gaseous Pd(OH)(dmap), name: (1-dimethylamino-2-propoxo)(hydroxo)palladium / ωB97X-D3(BJ) / Hirshfeld charge on the Pd atom: 0.66 e / Hirshfeld charge on the hydroxo ligand: -0.43 e / Hirshfeld charge on the 1-dimethylamino-2-propoxo ligand: -0.23 e